First-principles data

Q: What does HSE06 on r2SCAN geometries give for a Zn atom (bonded to 4 O at 1.88 to 2.11 Å) in amorphous indium gallium zinc oxide with an atomic ratio of In:Ga:Zn = 1:4:1 (non-defective cell, melt-quench realization 8) (remark: such values missed their lab check; a learned potential made the glass; the sign means little, as η is near 1)?
A: The quadrupole coupling C_Q of ⁶⁷Zn is 20.7 MHz.

Task: estimate the r2SCAN-D4/SMD//B3LYP-D4 result for aqueous scission of the Si-Si bond in SiH2-Si by water, assisted by H3PO4, on the edge of a 10-atom silicon cage terminated with H, a cluster model of Si (100) (3 additional explicit water molecules, 1 M etchant, direct pathway without an adduct, not the lowest path found) (remark: this method missed its lab check).
Answer: Gibbs energy barrier at 25 °C (largest rise from the reactants or any minimum reached first) 129.6 kJ/mol

Q: What does HISS give for a Si dangling bond (backed by three O) with Sb in place of the Si near the interface of nitrided SiO2 on Si(001) (5.9 Å into the amorphous SiO2 from interface 1) (remark: one site in one model; shallow levels aren't counted)?
A: The stable charge across the gap of Si is 0.00 e.

Task: estimate the RPBE//r2SCAN+rVV10 result for the reaction Pd(PMe3)* + PMe3(g) → Pd(PMe3)2* at a top Pd atom (originally bonded to 4 Cl) on α-PdCl2(110) surface (1.55 nm^2 surface supercell) (remark: not checked against measurements; a state may be metastable).
Answer: reaction energy of the ligand's uptake -0.78 eV

Q: What does DD-r2SCAN give for a Mg-on-Ga substitution adjacent to a Zn-on-Ga substitution in alpha-GaN (lowest-energy structure taken separately for each charge) (remark: not checked against measurements)?
A: The relaxation volume (charge -1, Fermi level at the valence band top) is 5.2 Å³, the relaxation volume (charge -1, Fermi level at the conduction band bottom) is -0.8 Å³, the slope of the formation energy with tensile biaxial strain in the (001) plane (charge -1, Fermi level at the valence band top) is -52 meV/%, the slope of the formation energy with tensile strain under uniaxial stress along [100] (charge -1, Fermi level at the valence band top, minimum over orientations) is -42 meV/% and the slope of the formation energy with tensile strain under uniaxial stress along [100] (charge -1, Fermi level at the valence band top, maximum over orientations) is 24 meV/%.

Q: What does r2SCAN+rVV10 give for a single adatom of W on Al(111) with one quarter of its top-layer sites taken by Mg (remark: this method missed its lab check on metal adatoms; the adatom is metastable, as it's lower once it enters or rearranges the surface; functionals disagree on its spin; the added element's arrangement is assumed)?
A: The adsorption energy from the free atom (negative if bound) is -4.025 eV.

Task: estimate the rev-vdW-DF2 result for Cu_2 cluster on the clean GaAs(110) surface (lowest-energy geometry found, no chemical reaction with the support) (remark: the same calculation in r2SCAN+rVV10 missed its lab check; an atom lies within the surface; the intact adatom is only metastable; a cluster reacted with the surface in this method).
Answer: binding energy per atom against isolated adatoms (positive if bound) 0.57 eV and energy to detach one atom as an isolated adatom 1.14 eV

Task: estimate the r²SCAN result for Zr migration by the vacancy mechanism in Ti2N (P42/mnm) (on Ti's site, paired with a vacancy of Ti, rich limits set by the pure elements or spontaneous vacancies, ignoring other compounds) (remark: this method missed its lab check; diffusion in real samples may be far faster).
Answer: activation energy of diffusion with equilibrium vacancies (Ti-rich) 6.11 eV and activation energy of diffusion with equilibrium vacancies (N-rich) 3.91 eV

Q: What does LAK on r2SCAN+rVV10 geometries give for 2H-MoSe2 (P63/mmc) with I on 6.25% of the Se sites (2.0×10²¹ cm⁻³) (bulk layered crystal, periodic array of neutral dopants, at the undoped r2SCAN+rVV10 lattice, no spin-orbit coupling) (remark: not checked against measurements; its carriers are neither clearly free nor bound)?
A: The shift of the valence band edge on doping (aligned at the host's cores) is -0.033 eV, the spectral weight kept by the valence band edge is 95 %, the share of the valence band edge on I is 0.4 % and the spin splitting of the valence band edge (minority minus majority) is 0.091 eV.

Task: estimate the r²SCAN result for an O atom (bonded to 2 In, 1 Ga and 1 Zn; to 2 In and 1 Zn without the defect; 3.88 Å from the defect) at an O vacancy holding two H (charge +2; as one H on metal and a hydroxyl; the missing O was bonded to 1 In, 1 Ga and 1 Zn; nearest metals Zn at 1.9 Å, Ga at 2.1 Å, In at 2.9 Å, Ga at 3.3 Å and Ga at 3.3 Å) in amorphous indium gallium zinc oxide with an atomic ratio of In:Ga:Zn = 1:2:1 (remark: such values missed their lab check; a learned potential made the glass).
Answer: quadrupole coupling C_Q of ¹⁷O -2.07 MHz and field-gradient asymmetry η 0.86

Task: estimate the rev-vdW-DF2 result for the reaction H2O* → OH* + H* on Si-terminated IrSi(011) (axes b < a < c) precovered with 15.3 Si per nm² (1.57 nm² cell) (remark: this method missed its lab check on clean surfaces' barriers; the surface itself rearranges; the layer is metastable).
Answer: activation barrier from the adsorbed reactant 0.17 eV and reverse activation barrier from the separately adsorbed products 1.97 eV

Task: estimate the r2SCAN ΔSCF on r2SCAN+rVV10 geometries result for a C atom (in C5HF6O2; bonded to H and 2 C, and to Si of the surface) of reacted hexafluoroacetylacetone (enol) (split into C5HF6O2 (on N and Si) and H (on N)) on pristine β-Si3N4(0001) (areal coverage of 0.67 per square nanometer) (remark: its lab check passed, but had no case like this; the surface is metastable, as it has a lower form; other products may be lower).
Answer: core-level C 1s binding energy (from the vacuum level of the adsorbate-free surface, calibrated to one measured line) 290.18 eV

Q: What does rev-vdW-DF2 give for the band of the Hf-Cl stretch of Cl bonded to Hf (mixed with the motion of the slab's own bonds; 2 modes per cell) at the reacting site after the step O-H* + HfCl4 → O-HfCl3* + HCl on Si(111), with one OH on each top Si atom (1.2 nm² cell) (remark: an idealized termination; the product may have lower forms; less sure, as it couples to atoms that were held)?
A: The harmonic wavenumber (intensity-weighted mean) is 346 cm-1.

Task: estimate the ωB97M-V/C-PCM//B3LYP-D4 result for H3O⁺-assisted cleavage of the Ge–O bond by HF in water for the Ge(OH)-OGeOH cluster model of GeO (reactants plus 3 explicit H2O, preformed etchant complex conc. 1 M, associative mechanism) (remark: this method missed its lab check; in ωB97M-V/SMD it lies below a neighboring minimum, so is no barrier from that side).
Answer: Gibbs energy of the third transition state relative to the separated reactants (H transfer, 25 °C) -42.1 kJ/mol

Task: estimate the r2SCAN on HSE06 geometries result for a Ca-on-Y substitution adjacent to a N-on-O substitution in bixbyite O3Y2 (charge -1, spin 1/2, on the Y site with 6 O at a mean 2.28 Å, about C1 symmetry, nucleus: O with 4 Y at 2.26 to 2.31 Å, 3.0 Å from the atom with the most spin).
Answer: net spin on the atom (in its Voronoi cell) 0.034 electrons

Q: What does r²SCAN give for the (0001) twin boundary in WC-type TaN (pulled along its normal at 0 K with the lateral lattice held, 16-site bicrystal 2.9 Å across at its narrowest with boundaries 11 Å apart, 520 eV cutoff)?
A: The mean lateral stress (at the highest normal stress, tension positive) is 10.3 GPa and the shear stress on the boundary plane (at the highest normal stress) is 0.0 GPa.

Task: estimate the r2SCAN on HSE06 geometries result for a Hf-on-Al substitution adjacent to an O-on-N substitution in wurtzite AlN (charge +1, spin 1/2, about C1 symmetry, nucleus: N with 4 Al at 1.88 to 1.89 Å, 3.55 Å from the atom with the most spin) (remark: in a test radical the isotropic part was over 25% off the all-electron value).
Answer: isotropic ¹⁴N hyperfine coupling a 31.3 MHz and axial ¹⁴N hyperfine coupling b (A∥ = a + 2b) 2.55 MHz

Q: What does DD-PBE0 on HSE06 geometries give for a Hg-on-Ga substitution in monoclinic Ga2O3 (charge +1, spin 1, on the Ga site with 6 O at a mean 2.00 Å, about Cs symmetry, nucleus: Ga with 6 O at 1.92 to 2.08 Å, 3.14 Å from the atom with the most spin, mean of 2 alike) (remark: the isotropic part lacks core polarization)?
A: The isotropic ⁶⁹Ga hyperfine coupling a is -25.1 MHz and the axial ⁶⁹Ga hyperfine coupling b (A∥ = a + 2b) is 0.29 MHz.

Q: What does RPBE give for Nb/Cu(110) (single adatom) (remark: the same calculation in r2SCAN+rVV10 missed its lab check on metal adatoms; the adatom is metastable, as it's lower once it enters or rearranges the surface; functionals disagree on its spin)?
A: The adsorption energy from the free atom (negative if bound) is -3.786 eV.

Q: What does rev-vdW-DF2 on r2SCAN+rVV10 geometries give for one Ti atom on free-standing monolayer 1T-PtS2 with two S vacancies, one in each face and as close as they can be (remark: not checked against measurements; may not be converged; the empty opening is metastable; a lower state that displaces an atom of the sheet isn't counted)?
A: The barrier to pass through the sheet from its deepest site is 0.47 eV.

Q: What does HSE06 give for a Mo-on-Sn substitution in cassiterite (O2Sn) (lowest-energy structure taken separately for each charge) (remark: not checked against measurements)?
A: The transition level above valence band (+2/+1) is 1.23 eV, the pressure coefficient of the transition level's height above the valence band (+2/+1) is -1 meV/GPa and the pressure coefficient of the transition level's depth below the conduction band (+2/+1) is 56 meV/GPa.

Task: estimate the DD-RSH-CAM result for a Li-on-Si substitution in low quartz (O2Si) (remark: this charge state isn't settled).
Answer: displacement of the Li atom from the lattice site (charge -1) 0.33 Å

Task: estimate the ωB97M-V//ωB97X-D3(BJ) result for the gas-phase protolysis SiHCl(CH3)2 + HCl → SiHCl2CH3 + CH4.
Answer: Eckart tunneling factor at the highest transition state (100 °C) 1.2, Eckart tunneling factor at the highest transition state (200 °C) 1.1, Eckart tunneling factor at the highest transition state (300 °C) 1.1 and Eckart tunneling factor at the highest transition state (400 °C) 1

Task: estimate the HSE06 result for a substitutional Os impurity in cubic C (Fd-3m, No. 227) (charge -1, spin 1/2, about C3v symmetry, nucleus: C with 3 C at 1.49 to 1.52 Å and 1 Os at 1.85 Å, 1.85 Å from the atom with the most spin, mean of 3 alike).
Answer: isotropic ¹³C hyperfine coupling a -3.27 MHz, axial ¹³C hyperfine coupling b (A∥ = a + 2b) 2.23 MHz, net spin on the atom (in its Voronoi cell) 0.032 electrons and net p spin on the atom (in its PAW sphere) 0.006 electrons